Calculations on the point defect Pd_Mg⁰ in Mg-Sc-Pd compound Mg2ScPd3 (space group P4/mmm) (24-atom cell, chemical potentials of the pure elements) with WC (remark: doubtful: it includes the strain energy of another functional's geometry) yield a formation energy E_f of 0.63 eV.
With DFT-HSE06, we obtain for the point defect Va_O⁰ (site 2 of 2) in K2PbCr2O8 (potassium lead chromium oxide) (space group R-3m) (26-atom cell, chemical potentials of the pure elements) (remark: doubtful: it includes the strain energy of another functional's geometry) a formation energy E_f of 2.06 eV.
With SevenNet-0 (machine-learned potential), we obtain for the point defect Ca_Ga⁰ in Ca-In-Ga compound Ca5InGa2 (space group Fmmm) (32-atom cell, chemical potentials of the pure elements) a formation energy E_f of 1.69 eV.
With DFT-r2SCAN, we obtain for the point defect Ta_Sc⁰ in Sc-Ta-Fe compound ScTaFe4 (space group F-43m) (24-atom cell, chemical potentials of the pure elements) a formation energy E_f of 0.31 eV.
Calculations on a neutral N vacancy (site 3 of 3) in InGa6N7 (space group R3) (28-atom cell, from the pure elements) with DFT-PBEsol yield a formation energy E_f of 3.75 eV.
Calculations on the point defect Va_Mg⁰ (site 1 of 3) in Mg3Cd3S5Se (space group Pm) (24-atom cell, chemical potentials of the pure elements) with SCAN (remark: doubtful: it includes the strain energy of another functional's geometry) yield a formation energy E_f of 5.97 eV.
With DFT-r2SCAN, we obtain for the point defect Zn_Ga⁰ in Zn-Ga compound Zn2Ga (space group I4/mmm) (Ga-rich case, periodic cell with 27 atoms) a formation energy E_f of -0.20 eV.
Calculations on the point defect Va_B⁰ in Ba2MgB2S6 (space group C2/m) (33-atom cell, chemical potentials of the pure elements) with DFT-r2SCAN yield a formation energy E_f of 3.47 eV.
Calculations on the point defect Va_O⁰ (site 7 of 10) in ordered Ta0.5Nb0.5VO5 (space group P1) (28-atom cell, chemical potentials of the pure elements) with DFT-r2SCAN yield a formation energy E_f of 1.65 eV.
With r²SCAN+D3(BJ), we obtain for the point defect Mo_Ti⁰ in Ti-Ta-Mo compound TiTaMo2 (space group P4mm) (32-atom cell, chemical potentials of the pure elements) (remark: doubtful: it includes the strain energy of another functional's geometry) a formation energy E_f of -0.37 eV.
Calculations on the point defect Sn_i⁰ in Zr-Ti-Sn compound ZrTi6Sn4 (space group R-3m) (33-atom cell, chemical potentials of the pure elements) with PET-OMat-S (machine-learned potential) yield a formation energy E_f of 3.43 eV.
With PET-OMat-S (machine-learned potential), we obtain for the point defect Va_Pt⁰ in Sr-Pt-Al compound Sr2PtAl (space group R3m) (28-atom cell, chemical potentials of the pure elements) a formation energy E_f of 3.16 eV.
Calculations on the point defect Hf_i⁰ in La2HfO5 (lanthanum hafnium oxide) (space group C2/c) (48-atom cell, chemical potentials of the pure elements) with DFT-HSE06 yield a formation energy E_f of 4.54 eV.
Calculations on the point defect H_i⁰ in Na5H4F (space group R-3m) (30-atom cell, chemical potentials of the pure elements) with DFT-HSE06 (remark: doubtful: it includes the strain energy of another functional's geometry) yield a formation energy E_f of 2.07 eV.
Calculations on the point defect Va_Ti⁰ (site 3 of 3) in W3Ti5Si8 (tungsten titanium silicide) (space group Pmm2) (32-atom cell, chemical potentials of the pure elements) with DFT-PBEsol yield a formation energy E_f of 2.81 eV.
Calculations on a neutral Zn-on-Ca antisite in Ca2ZnNSb (space group P4/mmm) (30-atom cell, from the pure elements) with DFT (LDA) (remark: doubtful: it includes the strain energy of another functional's geometry) yield a formation energy E_f of 3.32 eV.
Calculations on a neutral Ge-on-Zn antisite in ZnGeN2 (space group R3m) (28-atom cell, from the pure elements) with optB88-vdW (remark: doubtful: it includes the strain energy of another functional's geometry) yield a formation energy E_f of 1.26 eV.
Calculations on the point defect Va_Mg⁰ in Mg-Au compound MgAu6 (space group P4/mmm) (Mg-rich case, periodic cell with 28 atoms) with MACE-MPA-0 (machine-learned potential) yield a formation energy E_f of 1.92 eV.
Calculations on the point defect Va_Al⁰ (next to 7 Al, 3 Rh and 1 Ti) in Ti-Rh-Al compound TiRh2Al8 (space group Immm) (33-atom cell, chemical potentials of the pure elements) with PET-MAD-S 1.6 (machine-learned potential) yield a formation energy E_f of 1.85 eV.
Calculations on the point defect Va_Te⁰ (site 2 of 2) in Zr2Te (zirconium telluride) (space group C2/m) (Zr-rich case, periodic cell with 36 atoms) with DFT-HSE06 (remark: doubtful: it includes the strain energy of another functional's geometry) yield a formation energy E_f of 1.48 eV.
With DFT-PBEsol, we obtain for the point defect Ni_Co⁰ (next to 8 Co and 4 Fe) in Fe-Co-Ni compound Fe2Co5Ni (space group I4/mmm) (32-atom cell, chemical potentials of the pure elements) a formation energy E_f of -0.17 eV.
Calculations on the point defect Va_Pd⁰ (site 4 of 4) in Ta-Pd-Au compound Ta2Pd9Au (space group P4/mmm) (24-atom cell, chemical potentials of the pure elements) with DFT-PBEsol yield a formation energy E_f of 2.13 eV.
With MACE-MPA-0 (machine-learned potential), we obtain for the point defect Rh_i⁰ in La-Rh-In-Sn compound La2Rh4InSn3 (space group P-4m2) (30-atom cell, chemical potentials of the pure elements) (remark: doubtful) a formation energy E_f of 0.03 eV.
With vdW-DF-C09, we obtain for the point defect Va_Al⁰ in ordered In0.25Ga0.5Al0.25P (space group P3m1) (32-atom cell, chemical potentials of the pure elements) (remark: doubtful: it includes the strain energy of another functional's geometry) a formation energy E_f of 4.43 eV.
With DFT-PBEsol, we obtain for the point defect Mo_Ta⁰ (next to 4 Mo and 4 Nb) in Ta-Nb-Mo compound Ta4NbMo3 (space group Pmmm) (32-atom cell, chemical potentials of the pure elements) a formation energy E_f of -0.18 eV.
With revTPSS, we obtain for a neutral S-on-Sb antisite (next to 3 S and 3 Te) in Ge2Sb4S3Te5 (space group Cm) (42-atom cell, from the pure elements) (remark: doubtful: it includes the strain energy of another functional's geometry) a formation energy E_f of 1.39 eV.
Calculations on the point defect Va_Ga⁰ (site 6 of 6) in Ga6AlAs4Sb3 (space group Cm) (42-atom cell, chemical potentials of the pure elements) with DFT-PBEsol yield a formation energy E_f of 2.44 eV.
Calculations on a neutral Ga vacancy (site 3 of 4) in InGa4As4Sb (space group Cm) (30-atom cell, from the pure elements) with DFT-r2SCAN yield a formation energy E_f of 3.50 eV.
Calculations on the point defect Va_Te⁰ (site 2 of 2) in ordered PbS0.375Se0.125Te0.5 (space group R-3m) (32-atom cell, chemical potentials of the pure elements) with AM05 (remark: doubtful: it includes the strain energy of another functional's geometry) yield a formation energy E_f of 2.27 eV.
Calculations on the point defect F_i⁰ in Cs2As3 (cesium arsenide) (space group Fmmm) (Cs-rich case, periodic cell with 30 atoms) with DFT-HSE06 (remark: doubtful: it includes the strain energy of another functional's geometry) yield a formation energy E_f of -3.13 eV.
Calculations on the point defect Se_Pb⁰ (site 5 of 7) in Pb7SnSe3Te5 (space group P1) (32-atom cell, chemical potentials of the pure elements) with DFT-HSE06 (remark: doubtful: it includes the strain energy of another functional's geometry) yield a formation energy E_f of 2.14 eV.
Calculations on a neutral C vacancy (next to 3 Hf and 3 Nb) in Hf2NbC3 (space group P-3m1) (24-atom cell, from the pure elements) with PET-OMAD-S (machine-learned potential) yield a formation energy E_f of 1.26 eV.